| crystal | symmetry | case | method | remark | ΔE$_{sub}$ [eV] |
|---|---|---|---|---|---|
| Co5Pt7 | Cm | Fe substituting for Co (site 4 of 5), 1 in 15 | r²SCAN | - | -0.29 |
| Hf3 Ni2 Si4 | C2/m | aluminum substitutional on silicon (3-fold site), 1 of 12 replaced | r²SCAN | - | 0.54 |
| Pb7 S2 Se3 Te2 | P$\bar{1}$ | antimony substitutional on selenium (site 1 of 2), 1 of 6 replaced | BEEF-vdW | doubtful: it includes the strain energy of another functional's geometry | 1.96 |
| VSnS2Se2 | P-3m1 | Cr substituting for V, 1 in 4 | HSE | doubtful: it includes the strain energy of another functional's geometry | 0.84 |
| Ni3Sn2 | C2/m | As substituting for Sn (6-fold site), 1 in 12 | GGA-PBEsol | - | 0.26 |
| Mo9Pt2Ag | P2/m | Nb substituting for Mo (site 2 of 4), 1 in 18 | PET-OMAD-S (machine-learned potential) | - | -0.32 |
| Be2 S1 Te3 Zn2 | P$\bar{4}$m2 | gold substitutional on beryllium, 1 of 8 replaced | r²SCAN | - | 1.55 |
| InGa3Se3S | - | Si substituting for Ga (next to 1 In, 1 S and 2 Se) in a sheet, 1 in 12 | optPBE-vdW | doubtful: it includes the strain energy of another functional's geometry | 1.59 |